DFT results

r²SCAN gives Be_In-Mg_In in indium phosphide (charge 0, Cs symmetry, local vibrational mode: the 11th highest of 11 found about its light atoms, in a phonon gap) (remark: the defect has a further local mode, which wasn't calculated; further local modes may be missing) an angle between ⟨110⟩ and the displacement of the defect Mg atom of 3 degrees.
r²SCAN predicts that N_O-Si_Y in cubic yttria (charge 0, C1 symmetry, local vibrational mode: the 4th highest of 4, mainly a stretch of O-Si) has an angle between ⟨110⟩ and the displacement of the defect Si atom of 15 degrees.